According to r2SCAN meta-GGA, the Sn_Bi defect in BiCu2TlCl6 (R-3) (substitution level 1/4) has a lattice constant a of 6.903 Å, a lattice constant c of 21.42 Å, a mean distance from the doped site to its 6 nearest neighbours of 2.729 Å and a change in volume per atom of -0.332 %. At the PET-OMat-S (machine-learned potential) level, TiV5Co5Ir (Cm) shows a bulk modulus of 186 GPa.